DFT results

crystal  space group  case  method  remark  result
spinel CuS<sub>4</sub>V<sub>2</sub>  -  -  r²SCAN  -  magnetic moment 0.43 μ_B/atom
BIn<sub>2</sub>P<sub>3</sub>  P3m1  -  PET-OMAD-S (machine-learned potential)  without LO-TO splitting  ω<sub>max</sub>(Γ) 705 cm-1
ordered Ba<sub>0.5</sub>Ca<sub>0.5</sub>SnO<sub>3</sub>  P4/mmm  -  SevenNet-0 (machine-learned potential)  -  formation energy -2.17 eV/atom
graphite (C)  P63/mmc  -0.5% biaxial strain in the (0001) plane  rev-vdW-DF2  -  lowest optical-branch frequency at the BZ center (negative for an imaginary mode) 46.99 cm-1